Simulation summary

Within rVV10, W2Ti2S3Te5 (P3m1) is found to have a formation energy of -0.52 eV per atom. Within r2SCAN+SOC, Hf2InTe4 (P2/m) (remark: doubtful: it includes the strain energy of another functional's geometry) is found to have a formation energy of -0.78 eV per atom.